Computed values

Compound; Symmetry; Case; Functional; Remark; Result
gas-phase dissociative electron attachment e⁻ + SiH2(NEt2) → SiH2⁻ + NEt2; -; -; r2SCAN-D4//ωB97X-D3(BJ); not checked against measurements; thermochemical threshold energy at 0 K 1.66 eV
pseudomorphic Cu on clean cubic TaN(100); -; -; RPBE; "the same calculation in r2SCAN+rVV10 missed its lab check on wetting; includes a change of the substrate itself; a form with a torn or sheared substrate is lower; a soft, vacancy-free slab, unlike the real crystal; the slab's layers can slide, which moves energies by 0.2 eV"; energy per atom to add monolayer 3 from the unstrained bulk metal -0.05 eV
amorphous Si3N4 surface with 4.3 NH2 nm⁻² and 4.3 NH nm⁻²; -; "reaction [C2H3O2]* + Ru(dmbd)(CO)3 → [C2H3O2]Ru(dmbd)(CO)2* + CO (Ru(dmbd)(CO)3 = tricarbonyl(2,3-dimethylbutadiene)ruthenium) at a full inhibitor layer of acetic acid (bound by AcOH + NH2* → C2H3O2* + NH3; 4.3 per nm²), lateral cell area: 1.16 nm²"; optB88-vdW//r2SCAN+rVV10; "not checked against measurements; from a constrained structure, not a true saddle; its edge-sharing tetrahedra may be unusually reactive; one patch of a glass that a learned potential made; the slab has a lower form; the true top may be higher"; "transition-state energy (relative to the separated reactants) 1.00 eV; activation barrier (from the adsorbed state) 1.93 eV"
aqueous conversion of [Pb(HO2)(H2O)5]⁺ (pentagonal pyramidal, singlet, ligand bound by 1 O, protonated at O) to [Pb(HO2)(H2O)3]⁺ (seesaw, singlet, ligand bound by 1 O, protonated at O); -; "balanced by liquid water; ligand, in any protonation state: peroxide"; ωB97M-V/SMD//B3LYP-D4 with 12 explicit outer waters and a learned potential's vibrations; "not checked against measurements; unsure by about 10 kJ/mol"; standard Gibbs energy change at 25 °C 0.0 kJ/mol
gaseous [CuBr]2; -; name: copper monobromide dimer; CCSD(T)//ωB97X-D3(BJ); not checked against measurements; "adiabatic ionization energy 9.02 eV; vertical electron affinity 0.75 eV; adiabatic electron affinity (the anion is rearranged) 1.60 eV; anion vertical detachment energy (the anion is rearranged) 2.34 eV"
*CH3CHCH + *O → *CH3CHC + *OH on Co(0001); -; -; r2SCAN+rVV10//rev-vdW-DF2; not checked against measurements; reaction energy (each species adsorbed separately) -0.07 eV
gas-phase ion-pair formation e⁻ + Ta(NEt)I3 → TaI3⁻ + NEt⁺ (rearranged) + e⁻; -; -; PBE0-D3(BJ)//ωB97X-D3(BJ); "not checked against measurements; the double hybrid and the other functionals disagree"; thermochemical threshold energy at 0 K 11.10 eV
amorphous InGaZnO_x (In/Ga/Zn molar ratio 2/1/2); -; "O atom (bonded to 1 Ga and 3 Zn; 2.72 Å from the defect) at an O vacancy holding one H (charge +1; as H on metal; the missing O was bonded to 1 In, 1 Ga and 2 Zn; nearest metals Zn at 2.0 Å, Zn at 2.0 Å, Ga at 2.2 Å, In at 2.9 Å and Zn at 3.1 Å)"; LAK on r2SCAN geometries; "such values missed their lab check; a learned potential made the glass; includes a lasting rearrangement of the glass"; quadrupole coupling C_Q of ¹⁷O -3.91 MHz
gaseous MoCpMe2⁺; -; triplet, cation of: (cyclopentadienyl)dimethylmolybdenum; r2SCAN-D4//ωB97X-D3(BJ); a ground state's spin is unsure; electronic energy of the singlet relative to the triplet 0.31 eV
orthorhombic NbOsTe4; Pmn21; lattice parameters a < b < c; r²SCAN; without dispersion, so weakly bound layers or chains may lie too far apart; "lattice constant a 3.788 Å; lattice constant b 12.538 Å; lattice constant c 13.769 Å"
GeH4 adsorbed on bare bixbyite-structured In2O3(111); -; not dissociated, surface concentration 0.56E14 cm-2; ωB97M-V//r2SCAN+rVV10; "not checked against measurements; at best metastable, as a reacted form is lower in r2SCAN+rVV10"; adsorption energy (negative if bound) -0.46 eV
F-terminated m-HfO2(-111) (18.3 F nm⁻²); -; reaction Hf* + 4 F* + Zn(C2H5)2(g) → Hf vacancy + HfF3(C2H5)(g) + ZnF(C2H5)(g) at a top Hf atom (originally bonded to already come out onto the surface, 6.3 Å from its site, and has 6 F), rebuilt surface, 1.31 nm² simulation cell; r2SCAN+rVV10; "this method missed its lab check on which materials etch; the surface has many rebuilt forms, and lower ones may exist; the surface is metastable, as it has a lower form"; overall reaction energy per atom removed 3.88 eV
bare Ir(111); -; reaction Ru(EtCp)2 → C14H17Ru* + H* (dissociative adsorption), 1.02 nm² cell; r2SCAN+rVV10; other bonds change too; "Bader charge of the reacting C atom at the transition state -0.12 e; Bader charge of the reacting H atom at the transition state 0.06 e"
cubic Cu; Fm-3m; pair of substitutional chlorine (replacing copper) and interstitial nitrogen atoms, pair at 2.69 Å in a cell of 108 lattice sites, no bridging host atoms, 5 Cu in the first shell of N; RPBE on rescaled r2SCAN geometries; not checked against measurements; binding energy (positive if they attract) 0.040 eV
orthorhombic BW; -; -; r2SCAN + Boltzmann transport; this method missed its lab check; "phonon-limited resistivity at 373 K (along a) 21.6 μΩ cm; phonon-limited resistivity at 373 K (along b) 16.1 μΩ cm; phonon-limited resistivity at 373 K (along c) 14.7 μΩ cm; phonon-limited resistivity at 373 K (averaged over directions) 17.0 μΩ cm"
clean (110) facet of Mo; -; "reaction [C4H9S]* + HfCl4 → Cl* + [C4H9S]HfCl3 at a full inhibitor layer of butanethiol (bound by BuSH → C4H9S* + ½ H2; 5.9 per nm²), lateral cell area: 1.54 nm²"; r2SCAN+rVV10; "not checked against measurements; from a constrained structure, not a true saddle; the top may be a constrained point on the way into the layer"; transition-state energy (relative to the separated reactants) 2.67 eV